Relaxed structures from a DFT study of Gd on In's site in InAl7N8 (Cm)

They can include metastable forms and reference structures, such as a clean host or a free molecule. Learned potentials proposed many of the starting structures, and made any amorphous part.

A periodic cell (Al28GdIn3N32, charge +2), relaxed in HSE06 with forces of up to 0.19 eV/Å left:
64
Lattice="-5.0701 6.3149 5.4776 5.0701 6.3149 -5.4776 -5.1002 6.3149 -5.4806" pbc="T T T"
Al -0.042 11.039 -8.169
N -0.748 9.475 -7.418
Al -2.628 9.485 -7.281
Al -2.519 12.635 -7.295
N -0.604 12.634 -7.284
Al -2.628 15.783 -7.281
N -2.764 6.32 -5.467
N 2.299 6.32 -5.462
In 0.015 9.457 -5.498
N 2.109 9.474 -5.451
In -5.093 12.634 -5.477
N -2.993 12.634 -5.469
Al -0.752 6.32 -5.424
Al -5.129 9.512 -5.427
N -3.188 9.49 -5.442
Al -0.038 12.634 -5.447
Al -5.129 15.757 -5.427
N -3.188 15.779 -5.442
N -5.707 8.011 -4.458
Al 2.589 7.961 -4.464
N -5.77 10.961 -4.457
Al -2.569 11.065 -4.53
N -0.684 11.155 -4.485
Al -2.569 14.203 -4.53
N -5.77 14.308 -4.457
N -5.707 17.257 -4.458
N -0.695 7.843 -4.42
Al -2.577 7.992 -4.448
Al 0 10.964 -2.794
N -3.201 4.714 -2.674
Al -0.011 4.773 -2.699
N 1.9 4.756 -2.702
Al -5.112 7.915 -2.691
N -3.201 7.925 -2.674
Al -0.011 7.866 -2.699
N 1.9 7.883 -2.703
Al -5.119 11.022 -2.723
N -3.213 11.021 -2.72
Al -5.119 14.247 -2.723
N -3.213 14.248 -2.72
N -0.788 12.634 -2.218
N -0.726 6.319 -1.943
N -5.818 9.479 -1.94
Al -7.584 12.634 -1.932
Al -2.699 12.634 -1.917
Al -2.508 3.156 -1.803
N -0.585 3.161 -1.798
Al -2.614 6.32 -1.807
Al -2.507 9.483 -1.803
N -0.585 9.478 -1.798
N -5.671 12.634 -1.826
N -3.167 6.32 0.04
In -5.055 9.497 -0.021
N -2.961 9.48 0.027
Al -2.538 4.749 0.947
Al -2.538 7.89 0.947
N -5.753 7.799 0.992
Al -7.647 10.962 1.03
Al -2.481 10.993 1.014
N -5.765 11.111 1.058
Al -5.07 7.99 2.683
N -3.189 4.748 2.772
N -3.189 7.891 2.772
Gd -5.01 6.32 5.33

A periodic cell (Al28GdIn3N32, charge +2), relaxed in DD-RSH-CAM with forces of up to 0.18 eV/Å left:
64
Lattice="-5.0701 6.3149 5.4776 5.0701 6.3149 -5.4776 -5.1002 6.3149 -5.4806" pbc="T T T"
Al -0.038 11.033 -8.162
N -0.751 9.471 -7.42
Al -2.628 9.484 -7.286
Al -2.516 12.634 -7.29
N -0.601 12.634 -7.285
Al -2.628 15.784 -7.286
N -2.77 6.319 -5.467
N 2.325 6.32 -5.469
In 0.01 9.454 -5.496
N 2.107 9.47 -5.452
In -5.094 12.635 -5.478
N -2.988 12.634 -5.465
Al -0.782 6.32 -5.432
Al -5.127 9.516 -5.423
N -3.187 9.49 -5.445
Al -0.04 12.634 -5.443
Al -5.127 15.753 -5.423
N -3.187 15.778 -5.445
Al 2.599 7.966 -4.462
N -5.775 10.963 -4.46
Al -2.563 11.064 -4.532
N -0.681 11.156 -4.48
Al -2.563 14.205 -4.532
N -5.775 14.306 -4.46
N -0.701 7.839 -4.424
N -5.702 8.022 -4.448
Al -2.578 7.995 -4.448
N -5.702 17.247 -4.448
Al -0.002 10.967 -2.792
N -3.199 4.714 -2.673
Al -0.013 4.773 -2.707
N 1.9 4.758 -2.706
Al -5.108 7.921 -2.684
N -3.199 7.925 -2.673
Al -0.013 7.866 -2.707
N 1.9 7.881 -2.705
Al -5.122 11.019 -2.73
N -3.215 11.023 -2.722
Al -5.122 14.25 -2.73
N -3.215 14.246 -2.722
N -0.792 12.634 -2.196
N -0.72 6.32 -1.949
N -5.821 9.483 -1.942
Al -7.581 12.634 -1.933
Al -2.707 12.634 -1.925
Al -2.507 3.155 -1.802
N -0.584 3.158 -1.798
Al -2.608 6.32 -1.807
Al -2.507 9.484 -1.802
N -0.584 9.481 -1.798
N -5.674 12.634 -1.836
N -3.165 6.32 0.041
In -5.06 9.5 -0.018
N -2.963 9.484 0.025
Al -2.54 4.744 0.942
Al -2.54 7.895 0.942
N -5.751 7.797 0.997
Al -7.648 10.959 1.03
Al -2.471 10.989 1.015
N -5.771 11.115 1.054
Al -5.072 7.987 2.686
N -3.193 4.753 2.77
N -3.193 7.886 2.771
Gd -4.998 6.319 5.362
